First-principles data

compound & case & theory & remark & result \\
\hline
B substituting for one Cu atom at a depth of 4.1 Å in Cu(111) & - & RPBE on rescaled rev-vdW-DF2 geometries & the same calculation in rev-vdW-DF2 missed its lab check on pure metals & substitution energy (B taken from gaseous BH3 minus 3/2 H2, Cu returned to solid Cu) 1.06 eV \\
substitutional I on one Si site 1.5 Å below the Si-terminated IrSi(011) surface & lattice parameters b < a < c & RPBE on rescaled rev-vdW-DF2 geometries & the same calculation in rev-vdW-DF2 missed its lab check on pure metals; a whole plane shifted sideways, so it may depend on the slab's size; metastable, as the impurity lies over 1 eV lower away from the site & substitution energy (I taken from gaseous HI minus ½ H2, Si returned to solid Si) 4.09 eV \\
Mo-doped stepped Ir(211) (one dopant atom on the Ir site 4.6 Å below the surface) & - & rev-vdW-DF2 & this method missed its lab check on pure metals & substitution energy (Mo taken from solid Mo, Ir returned to solid Ir) -1.12 eV \\
substitutional Ti on one Al site 1.1 Å below the Al-terminated Al3Ta(110) surface & - & rev-vdW-DF2 & this method missed its lab check on pure metals & substitution energy (Ti taken from solid Ti, Al returned to solid Al) 0.32 eV; segregation energy (from the like site 4.0 Å deep, negative if this site is favored) 0.06 eV \\